DFT results

- V3Mn2Fe (P4/mmm), (110) surface, 8.0 Å film: PBEsol+DMFT calculated band gap 0.0 eV
- IrCo2Ag (R-3m): PBEsol lattice constant a 2.655 Å, lattice constant c 51.33 Å, density 13.29 g/cm³, mean distance to the nearest neighbour 2.507 Å, shortest distance between two atoms 2.394 Å
- Sc2BiSbTe6 (#6): SevenNet-0+D3(BJ) (machine-learned potential) shear modulus (Hill average) 14.39 GPa, Young's modulus (Hill average) 38.72 GPa, Poisson's ratio (Hill average) 0.346
- hafnium titanium carbide (HfTi4C5) (#12), (100) slab, slab thickness = 8.9 Å: PBEsol surface energy 4.2 J/m²